Q: What does LAK on r2SCAN geometries give for a Zn atom (bonded to 4 O; 3.85 Å from the defect) at an O vacancy (charge 0; the missing O was bonded to 1 Ga and 2 Zn; nearest metals Ga at 1.5 Å, Zn at 1.5 Å, Zn at 1.8 Å, Ga at 3.1 Å and Zn at 3.2 Å) in amorphous Ga-Zn oxide (Ga:Zn = 1:5) (remark: such values missed their lab check; a learned potential made the glass)?
A: The quadrupole coupling C_Q of ⁶⁷Zn is 24.5 MHz.

Task: estimate the LAK on r2SCAN geometries result for a Zn atom (bonded to 3 O and 1 H; to 4 O without the defect; 1.80 Å from the defect) at an O vacancy holding one H (charge -1; as H on metal; the missing O was bonded to 2 In and 2 Zn; nearest metals Zn at 1.8 Å, Zn at 1.9 Å, In at 2.4 Å, In at 3.1 Å and Zn at 3.5 Å) in amorphous multicomponent oxide with In, Ga and Zn cations in a mole ratio of 2:1:3 (remark: such values missed their lab check; a learned potential made the glass; the structure isn't a minimum in HSE06; it may ionize in a larger cell; metals trap two of the electrons, and in HSE06 such forms are almost never as stable as charge +1).
Answer: quadrupole coupling C_Q of ⁶⁷Zn 21.4 MHz

Q: What does HSE06 on r2SCAN geometries give for a Zn atom (bonded to 4 O; 3.64 Å from the defect) at an O vacancy (charge 0; the missing O was bonded to 1 In and 3 Zn; nearest metals Zn at 1.5 Å, Zn at 2.0 Å, Zn at 2.4 Å, In at 2.5 Å and Zn at 3.1 Å) in non-crystalline In-Zn oxide of metal composition In:Zn = 1:5 (remark: such values missed their lab check; a learned potential made the glass)?
A: The quadrupole coupling C_Q of ⁶⁷Zn is 20.3 MHz.

Task: estimate the DFT-r2SCAN result for a Zn atom (bonded to 4 O; 3.38 Å from the defect) at an O vacancy holding two H (charge +2; as one H on metal and a hydroxyl; the missing O was bonded to 1 Ga and 3 Zn; nearest metals Ga at 1.7 Å, Zn at 2.1 Å, Zn at 2.3 Å, Zn at 2.9 Å and Ga at 3.4 Å) in amorphous Ga-Zn oxide (Ga:Zn = 1:2) (remark: such values missed their lab check; a learned potential made the glass).
Answer: quadrupole coupling C_Q of ⁶⁷Zn 20.8 MHz and field-gradient asymmetry η 0.68